DFT results

According to DFT (r2SCAN), the (110) surface plane of gamma-manganese tetraphosphide (without spin polarization) (remark: may be polar) has an E_surf of 1.4 J m⁻². According to DFT (r2SCAN), the (105) surface plane of Sc5Sb4Se (Immm, orthorhombic) has an E_surf of 0.5 J m⁻².